Computed values

crystal & space group & functional & shortest distance from In to its first shell of neighbours [Å] & longest distance from In to its first shell of neighbours [Å] \\
\hline
Hf$_{5}$TiRh$_{8}$In$_{2}$ & P2/m, no. 10 & r2SCAN & 2.805 & 3.293 \\